Calculated properties

Within r2SCAN with a full core hole, an O atom (neighbours Ga at 1.84 Å (which has 4 O), In at 2.10 Å (5 O), In at 2.18 Å (6 O)) in amorphous multicomponent oxide with In, Ga and Zn cations in a mole ratio of 2:3:1 (non-defective cell, melt-quench realization 8, spectrum broadened by 1 eV, photon energies calibrated using the experimental ZnO peak) (remark: not checked against measurements; a learned potential made the glass) is found to have a X-ray absorption cross-section σ at O K-edge peak 1 of 4 of 1.25 Mb, an O K-edge XANES peak height (absolute cross section, 2nd of 4 peaks) of 0.64 Mb, an oxygen K-edge X-ray absorption cross section at peak 3 of 4 of 0.72 Mb and an oxygen K-edge X-ray absorption cross section at peak 4 of 4 of 0.45 Mb.

Within LAK with a full core hole on r2SCAN geometries, an O atom (of a hydroxyl; neighbours Zn at 1.99 Å (which has 4 O), Zn at 2.07 Å (4 O), In at 2.17 Å (5 O); H at 1.022 Å; 1.02 Å from the defect) at interstitial H (charge +1; as a hydroxyl; nearest metals Zn at 2.4 Å, Zn at 2.5 Å, Zn at 2.5 Å, Zn at 2.6 Å and In at 2.7 Å) in a-InZnO (In:Zn = 1:5) (1 eV line broadening, absolute energy scale set by the measured peak of ZnO) (remark: not checked against measurements; a learned potential made the glass) is found to have a X-ray absorption cross-section σ at O K-edge peak 1 of 3 of 0.87 Mb, an O K-edge XANES peak height (absolute cross section, 2nd of 3 peaks) of 1.56 Mb and an oxygen K-edge X-ray absorption cross section at peak 3 of 3 of 0.50 Mb.

An O atom (neighbours Zn at 2.02 Å (which has 4 O), In at 2.05 Å (5 O), In at 2.12 Å (6 O)) in amorphous multicomponent oxide with In, Ga and Zn cations in a mole ratio of 10:1:1 (non-defective cell, melt-quench realization 6, spectrum broadened by 1 eV, photon energies calibrated using the experimental ZnO peak) was studied in r2SCAN with a full core hole (remark: not checked against measurements; a learned potential made the glass), where its X-ray absorption cross-section σ at O K-edge peak 1 of 3 equals 0.89 Mb, its O K-edge XANES peak height (absolute cross section, 2nd of 3 peaks) equals 0.98 Mb and its oxygen K-edge X-ray absorption cross section at peak 3 of 3 equals 0.45 Mb.

Within LAK with a full core hole on r2SCAN geometries, an O atom (neighbours Ga at 1.85 Å (which has 4 O), Ga at 1.90 Å (4 O), Ga at 1.98 Å (5 O)) in amorphous InGaZnO4 (cooled at 270 K/ps) (defect-free, quenched sample 6, 1 eV broadening, energy scale calibrated to ZnO's measured peak) (remark: not checked against measurements; a learned potential made the glass) is found to have a X-ray absorption cross-section σ at O K-edge peak 1 of 4 of 1.17 Mb, an O K-edge XANES peak height (absolute cross section, 2nd of 4 peaks) of 1.10 Mb, an oxygen K-edge X-ray absorption cross section at peak 3 of 4 of 0.81 Mb and an oxygen K-edge X-ray absorption cross section at peak 4 of 4 of 0.37 Mb.

An O atom (neighbours In at 2.04 Å (which has 5 O), Zn at 2.07 Å (5 O), In at 2.09 Å (6 O)) in a-InZnO (In:Zn = 1:2) (non-defective cell, melt-quench realization 1, spectrum broadened by 1 eV, photon energies calibrated using the experimental ZnO peak) was studied in r2SCAN with half a core hole (remark: not checked against measurements; a learned potential made the glass), where its X-ray absorption cross-section σ at O K-edge peak 1 of 4 equals 0.86 Mb, its O K-edge XANES peak height (absolute cross section, 2nd of 4 peaks) equals 0.82 Mb, its oxygen K-edge X-ray absorption cross section at peak 3 of 4 equals 0.83 Mb and its oxygen K-edge X-ray absorption cross section at peak 4 of 4 equals 0.75 Mb.

An O atom (neighbours Zn at 2.03 Å (which has 4 O), In at 2.10 Å (5 O), Zn at 2.10 Å (4 O), In at 2.20 Å (5 O)) in a-InZnO (In:Zn = 1:1) (non-defective cell, melt-quench realization 7, spectrum broadened by 1 eV, photon energies calibrated using the experimental ZnO peak) was studied in LAK with a full core hole on r2SCAN geometries (remark: not checked against measurements; a learned potential made the glass), where its X-ray absorption cross-section σ at O K-edge peak 1 of 3 equals 0.91 Mb, its O K-edge XANES peak height (absolute cross section, 2nd of 3 peaks) equals 0.79 Mb and its oxygen K-edge X-ray absorption cross section at peak 3 of 3 equals 0.48 Mb.

Within LAK with a full core hole on r2SCAN geometries, an O atom (neighbours Ga at 1.82 Å (which has 4 O), In at 2.21 Å (7 O), In at 2.22 Å (5 O); 2.97 Å from the defect) at an O vacancy (charge 0; the missing O was bonded to 1 In and 2 Ga; nearest metals In at 1.7 Å, Ga at 1.8 Å, Ga at 2.8 Å, Ga at 3.1 Å and In at 3.3 Å) in a-InGaO (In:Ga = 1:2) (1 eV line broadening, absolute energy scale set by the measured peak of ZnO) (remark: not checked against measurements; a learned potential made the glass; includes a lasting rearrangement of the glass) is found to have a X-ray absorption cross-section σ at O K-edge peak 1 of 6 of 1.00 Mb, an O K-edge XANES peak height (absolute cross section, 2nd of 6 peaks) of 0.78 Mb, an oxygen K-edge X-ray absorption cross section at peak 3 of 6 of 0.64 Mb, an oxygen K-edge X-ray absorption cross section at peak 4 of 6 of 0.72 Mb, an oxygen K-edge X-ray absorption cross section at peak 5 of 6 of 0.36 Mb and an oxygen K-edge X-ray absorption cross section at peak 6 of 6 of 0.38 Mb.

Within r2SCAN with a full core hole, an O atom (neighbours Ga at 1.85 Å (which has 4 O), Ga at 1.85 Å (4 O), Zn at 1.99 Å (5 O)) in a-GaZnO (Ga:Zn = 5:1) (non-defective cell, melt-quench realization 6, spectrum broadened by 1 eV, photon energies calibrated using the experimental ZnO peak) (remark: not checked against measurements; a learned potential made the glass) is found to have a X-ray absorption cross-section σ at O K-edge peak 1 of 3 of 1.04 Mb, an O K-edge XANES peak height (absolute cross section, 2nd of 3 peaks) of 1.02 Mb and an oxygen K-edge X-ray absorption cross section at peak 3 of 3 of 0.44 Mb.

An O atom (neighbours Ga at 1.94 Å (which has 5 O), In at 2.13 Å (6 O), In at 2.23 Å (6 O), In at 2.27 Å (6 O)) in a-InGaO (In:Ga = 2:1) (non-defective cell, melt-quench realization 3, spectrum broadened by 1 eV, photon energies calibrated using the experimental ZnO peak) was studied in r2SCAN with a full core hole (remark: not checked against measurements; a learned potential made the glass), where its X-ray absorption cross-section σ at O K-edge peak 1 of 2 equals 1.32 Mb and its O K-edge XANES peak height (absolute cross section, 2nd of 2 peaks) equals 0.55 Mb.

Within r2SCAN with half a core hole, an O atom (neighbours Zn at 1.96 Å (which has 3 O), Ga at 2.03 Å (3 O), In at 2.13 Å (5 O), Zn at 2.19 Å (4 O); 2.96 Å from the defect) at an O vacancy (charge 0; the missing O was bonded to 2 In, 1 Ga and 1 Zn; nearest metals Ga at 1.6 Å, In at 1.9 Å, Zn at 2.3 Å, In at 2.7 Å and Ga at 3.0 Å) in amorphous In-Ga-Zn oxide (In:Ga:Zn = 1:1:2) (1 eV broadening, energy scale calibrated to ZnO's measured peak) (remark: not checked against measurements; a learned potential made the glass; includes a lasting rearrangement of the glass) is found to have a X-ray absorption cross-section σ at O K-edge peak 1 of 2 of 0.90 Mb and an O K-edge XANES peak height (absolute cross section, 2nd of 2 peaks) of 1.16 Mb.

An O atom (of a hydroxyl; neighbours Ga at 1.93 Å (which has 5 O), Zn at 2.08 Å (5 O), Zn at 2.16 Å (5 O); H at 0.973 Å; 0.97 Å from the defect) at interstitial H (charge +1; as a hydroxyl; nearest metals Zn at 2.4 Å, Ga at 2.4 Å, Ga at 2.5 Å, Zn at 2.6 Å and Ga at 2.7 Å) in a-GaZnO (Ga:Zn = 2:1) (1 eV line broadening, absolute energy scale set by the measured peak of ZnO) was studied in LAK with a full core hole on r2SCAN geometries (remark: not checked against measurements; a learned potential made the glass), where its X-ray absorption cross-section σ at O K-edge peak 1 of 2 equals 1.84 Mb and its O K-edge XANES peak height (absolute cross section, 2nd of 2 peaks) equals 1.00 Mb.

An O atom (neighbours Ga at 1.82 Å (which has 5 O), Ga at 1.82 Å (4 O), Ga at 1.93 Å (5 O)) in am-Ga2O3 (non-defective cell, melt-quench realization 7, spectrum broadened by 1 eV, photon energies calibrated using the experimental ZnO peak) was studied in LAK with a full core hole on r2SCAN geometries (remark: not checked against measurements; a learned potential made the glass), where its X-ray absorption cross-section σ at O K-edge peak 1 of 3 equals 1.00 Mb, its O K-edge XANES peak height (absolute cross section, 2nd of 3 peaks) equals 0.82 Mb and its oxygen K-edge X-ray absorption cross section at peak 3 of 3 equals 0.44 Mb.

Within r2SCAN with half a core hole, an O atom (neighbours Ga at 1.84 Å (which has 4 O), Zn at 2.03 Å (4 O), In at 2.17 Å (6 O), In at 2.20 Å (6 O)) in amorphous In-Ga-Zn oxide (In:Ga:Zn = 2:1:3) (defect-free, quenched sample 3, 1 eV broadening, energy scale calibrated to ZnO's measured peak) (remark: not checked against measurements; a learned potential made the glass) is found to have a X-ray absorption cross-section σ at O K-edge peak 1 of 3 of 1.02 Mb, an O K-edge XANES peak height (absolute cross section, 2nd of 3 peaks) of 1.09 Mb and an oxygen K-edge X-ray absorption cross section at peak 3 of 3 of 0.49 Mb.

An O atom (neighbours Zn at 2.01 Å (which has 4 O), In at 2.09 Å (5 O), In at 2.14 Å (6 O)) in amorphous multicomponent oxide with In, Ga and Zn cations in a mole ratio of 3:1:2 (non-defective cell, melt-quench realization 7, spectrum broadened by 1 eV, photon energies calibrated using the experimental ZnO peak) was studied in r2SCAN with half a core hole (remark: not checked against measurements; a learned potential made the glass), where its X-ray absorption cross-section σ at O K-edge peak 1 of 4 equals 1.06 Mb, its O K-edge XANES peak height (absolute cross section, 2nd of 4 peaks) equals 0.98 Mb, its oxygen K-edge X-ray absorption cross section at peak 3 of 4 equals 0.59 Mb and its oxygen K-edge X-ray absorption cross section at peak 4 of 4 equals 0.43 Mb.

An O atom (neighbours Zn at 1.93 Å (which has 3 O), Zn at 1.97 Å (4 O), Zn at 2.01 Å (4 O), Zn at 2.02 Å (4 O); 2.79 Å from the defect) at an O vacancy (charge 0; the missing O was bonded to 5 Zn; nearest metals Zn at 1.9 Å, Zn at 2.0 Å, Zn at 2.1 Å, Zn at 2.4 Å and Zn at 2.6 Å) in a-GaZnO (Ga:Zn = 1:5) (1 eV line broadening, absolute energy scale set by the measured peak of ZnO) was studied in r2SCAN with half a core hole (remark: not checked against measurements; a learned potential made the glass), where its X-ray absorption cross-section σ at O K-edge peak 1 of 2 equals 1.13 Mb and its O K-edge XANES peak height (absolute cross section, 2nd of 2 peaks) equals 0.56 Mb.

An O atom (of a hydroxyl; neighbours Ga at 1.93 Å (which has 5 O), Ga at 1.93 Å (4 O); H at 0.970 Å; 0.97 Å from the defect) at interstitial H (charge +1; as a hydroxyl; nearest metals Ga at 2.5 Å, Ga at 2.5 Å, Zn at 2.9 Å, In at 3.0 Å and In at 4.0 Å) in amorphous multicomponent oxide with In, Ga and Zn cations in a mole ratio of 1:2:1 (1 eV line broadening, absolute energy scale set by the measured peak of ZnO) was studied in r2SCAN with half a core hole (remark: not checked against measurements; a learned potential made the glass; includes a lasting rearrangement of the glass), where its O K-edge peak absorption cross section (single peak) equals 1.70 Mb.

Within r2SCAN with a full core hole, an O atom (neighbours Ga at 1.87 Å (which has 5 O), In at 2.11 Å (6 O), In at 2.12 Å (6 O)) in amorphous In-Ga-Zn oxide (In:Ga:Zn = 3:2:1) (defect-free, quenched sample 7, 1 eV broadening, energy scale calibrated to ZnO's measured peak) (remark: not checked against measurements; a learned potential made the glass) is found to have a X-ray absorption cross-section σ at O K-edge peak 1 of 2 of 1.22 Mb and an O K-edge XANES peak height (absolute cross section, 2nd of 2 peaks) of 1.04 Mb.

An O atom (of a hydroxyl; neighbours Zn at 1.97 Å (which has 4 O), Zn at 2.07 Å (4 O), In at 2.34 Å (6 O); H at 0.993 Å; 0.99 Å from the defect) at interstitial H (charge +1; as a hydroxyl; nearest metals Zn at 2.3 Å, Zn at 2.4 Å, Zn at 2.5 Å, Zn at 2.6 Å and In at 2.8 Å) in amorphous multicomponent oxide with In, Ga and Zn cations in a mole ratio of 1:3:6 (1 eV line broadening, absolute energy scale set by the measured peak of ZnO) was studied in r2SCAN with a full core hole (remark: not checked against measurements; a learned potential made the glass; includes a lasting rearrangement of the glass), where its X-ray absorption cross-section σ at O K-edge peak 1 of 3 equals 1.24 Mb, its O K-edge XANES peak height (absolute cross section, 2nd of 3 peaks) equals 0.46 Mb and its oxygen K-edge X-ray absorption cross section at peak 3 of 3 equals 0.41 Mb.

An O atom (neighbours Ga at 1.83 Å (which has 4 O), Ga at 1.85 Å (4 O), In at 2.24 Å (5 O); 2.34 Å from the defect) at an O vacancy (charge +2; the missing O was bonded to 2 Ga and 1 Zn; nearest metals Ga at 2.1 Å, Ga at 2.4 Å, Ga at 2.8 Å, Ga at 3.0 Å and Zn at 3.2 Å) in amorphous multicomponent oxide with In, Ga and Zn cations in a mole ratio of 1:4:1 (1 eV line broadening, absolute energy scale set by the measured peak of ZnO) was studied in r2SCAN with a full core hole (remark: not checked against measurements; a learned potential made the glass), where its X-ray absorption cross-section σ at O K-edge peak 1 of 2 equals 1.05 Mb and its O K-edge XANES peak height (absolute cross section, 2nd of 2 peaks) equals 0.93 Mb.

Within r2SCAN with half a core hole, an O atom (neighbours Ga at 1.96 Å (which has 5 O), Zn at 2.04 Å (5 O), In at 2.11 Å (6 O), Ga at 2.16 Å (5 O)) in amorphous multicomponent oxide with In, Ga and Zn cations in a mole ratio of 1:3:2 (non-defective cell, melt-quench realization 8, spectrum broadened by 1 eV, photon energies calibrated using the experimental ZnO peak) (remark: not checked against measurements; a learned potential made the glass) is found to have a X-ray absorption cross-section σ at O K-edge peak 1 of 4 of 1.01 Mb, an O K-edge XANES peak height (absolute cross section, 2nd of 4 peaks) of 0.86 Mb, an oxygen K-edge X-ray absorption cross section at peak 3 of 4 of 0.75 Mb and an oxygen K-edge X-ray absorption cross section at peak 4 of 4 of 0.56 Mb.

An O atom (neighbours In at 2.09 Å (which has 6 O), In at 2.10 Å (6 O), In at 2.23 Å (6 O)) in amorphous In-Ga-Zn oxide (In:Ga:Zn = 5:1:6) (defect-free, quenched sample 6, 1 eV broadening, energy scale calibrated to ZnO's measured peak) was studied in r2SCAN with a full core hole (remark: not checked against measurements; a learned potential made the glass), where its X-ray absorption cross-section σ at O K-edge peak 1 of 4 equals 1.01 Mb, its O K-edge XANES peak height (absolute cross section, 2nd of 4 peaks) equals 0.68 Mb, its oxygen K-edge X-ray absorption cross section at peak 3 of 4 equals 0.83 Mb and its oxygen K-edge X-ray absorption cross section at peak 4 of 4 equals 0.44 Mb.

Within LAK with a full core hole on r2SCAN geometries, the mean spectrum of 64 random O atoms in amorphous In-Ga-Zn oxide (In:Ga:Zn = 3:1:1) (defect-free, 1 eV broadening, energy scale calibrated to ZnO's measured peak) (remark: not checked against measurements; a learned potential made the glass) is found to have a X-ray absorption cross-section σ at O K-edge peak 1 of 2 of 0.92 Mb and an O K-edge XANES peak height (absolute cross section, 2nd of 2 peaks) of 0.71 Mb.

The mean spectrum of 8 random O atoms in a-InZnO (In:Zn = 2:1) (non-defective cell, melt-quench realization 2, spectrum broadened by 1 eV, photon energies calibrated using the experimental ZnO peak) was studied in r2SCAN with half a core hole (remark: not checked against measurements; a learned potential made the glass), where its X-ray absorption cross-section σ at O K-edge peak 1 of 2 equals 1.02 Mb and its O K-edge XANES peak height (absolute cross section, 2nd of 2 peaks) equals 0.78 Mb.

Within r2SCAN with half a core hole, an O atom (neighbours Ga at 1.86 Å (which has 4 O), Ga at 1.95 Å (4 O), Zn at 2.05 Å (4 O), In at 2.26 Å (6 O)) in amorphous In-Ga-Zn oxide (In:Ga:Zn = 4:1:1) (defect-free, quenched sample 7, rearranged to a lower form, 1 eV broadening, energy scale calibrated to ZnO's measured peak) (remark: not checked against measurements; a learned potential made the glass) is found to have a X-ray absorption cross-section σ at O K-edge peak 1 of 2 of 1.02 Mb and an O K-edge XANES peak height (absolute cross section, 2nd of 2 peaks) of 1.52 Mb.